According to DFT-LDA, LaYTl2Te3S (space group Pm) has a directionally averaged hole effective mass (harmonic mean) of 0.334 m0.
At the rMS-RPBEl level, CdAsS2Br (space group C2/m) (remark: doubtful: it relaxed to a cell whose proportions differ from the given one's by over 8%) shows a directionally averaged hole effective mass (harmonic mean) of 1.360 m0.